At the DFT (r2SCAN) level, Li6TaTe3SeI3 (space group R3) shows a D$_{calc}$ of 4.02 g/cc, an energy relative to the most stable decomposition products of 55 meV per atom and an E$_{coh}$ per atom of 3.26 eV/atom.

At the DFT (r2SCAN) level, NaBaBr3 (space group Pnma) shows a D$_{calc}$ of 4.31 g/cc, an energy relative to the most stable decomposition products of 33 meV per atom and an E$_{coh}$ per atom of 3.64 eV/atom.

According to r2SCAN+rVV10, IrPdPt (space group P-3m1) has a D$_{calc}$ of 18.71 g/cc, an energy relative to the most stable decomposition products of 26 meV per atom, an E$_{coh}$ per atom of 6.06 eV/atom and a density of states at the Fermi energy of 1.23 per eV per atom.

According to DFT (r2SCAN), Hf$_2$TiSiO$_8$ (space group I-4, no. 82) has a D$_{calc}$ of 7.62 g/cc, an energy relative to the most stable decomposition products of 40 meV per atom and an E$_{coh}$ per atom of 7.20 eV/atom.

According to DFT (r2SCAN), Ni2FeS3 (space group P-62m) has a D$_{calc}$ of 5.19 g/cc, an energy relative to the most stable decomposition products of 19 meV per atom and an E$_{coh}$ per atom of 4.29 eV/atom.

Measurements on Cu2ZnSiTe4 (I-42m) find a density of 5.77 g/cm³ (stannite, 300 K, X-ray). At the r2SCAN+rVV10 level, stannite Cu2ZnSiTe4 (space group I-42m) shows a D$_{calc}$ of 5.80 g/cc, an energy relative to the most stable decomposition products of 11 meV per atom and an E$_{coh}$ per atom of 3.30 eV/atom.

According to r2SCAN+U, KNaMo2O4 (space group P63/mmc) has a D$_{calc}$ of 5.18 g/cc and an energy relative to the most stable decomposition products of 8 meV per atom.

According to DFT (r2SCAN), La6TiRu2N9 (space group Immm) has a D$_{calc}$ of 7.19 g/cc, an energy relative to the most stable decomposition products of 38 meV per atom, an E$_{coh}$ per atom of 5.94 eV/atom and a density of states at the Fermi energy of 0.11 per eV per atom.

According to DFT (r2SCAN), Nb$_2$Co$_3$Sn$_2$ (space group R3m, no. 160) has a D$_{calc}$ of 9.01 g/cc, an energy relative to the most stable decomposition products of 105 meV per atom, an E$_{coh}$ per atom of 4.95 eV/atom and a density of states at the Fermi energy of 0.32 per eV per atom.

According to DFT (r2SCAN), WB$_6$O$_{12}$ (space group R-3, no. 148) has a D$_{calc}$ of 2.74 g/cc and an E$_{coh}$ per atom of 6.59 eV/atom.

Experimentally, SrC2 (I4/mmm) has a density of 3.19 g/cm³ (pycnometry). According to DFT (r2SCAN), SrC$_2$ (space group Cmce, no. 64) has a D$_{calc}$ of 3.24 g/cc, an energy relative to the most stable decomposition products of 11 meV per atom and an E$_{coh}$ per atom of 5.81 eV/atom.

At the r2SCAN+rVV10 level, beta-Li$_3$VO$_4$ shows a D$_{calc}$ of 2.73 g/cc, an energy relative to the most stable decomposition products of -147 meV per atom and an E$_{coh}$ per atom of 5.22 eV/atom.

According to DFT (r2SCAN), Hf$_2$Ni (space group I4/mcm, no. 140) has a D$_{calc}$ of 12.98 g/cc, an energy relative to the most stable decomposition products of 13 meV per atom, an E$_{coh}$ per atom of 6.11 eV/atom and a density of states at the Fermi energy of 0.65 per eV per atom.

According to DFT (r2SCAN), HgZn$_2$PdO$_4$ (space group P2/m, no. 10) has a D$_{calc}$ of 6.51 g/cc, an energy relative to the most stable decomposition products of 123 meV per atom and an E$_{coh}$ per atom of 3.30 eV/atom.

According to r2SCAN+rVV10, PbTe$_2$ (space group I4/mcm, no. 140) has a D$_{calc}$ of 7.75 g/cc, an energy relative to the most stable decomposition products of 50 meV per atom, an E$_{coh}$ per atom of 2.98 eV/atom and a density of states at the Fermi energy of 0.05 per eV per atom.

At the r2SCAN+U+rVV10 level, KFeSiO$_4$ (space group P2$_1$, no. 4) shows a D$_{calc}$ of 3.08 g/cc and an energy relative to the most stable decomposition products of 0 meV per atom.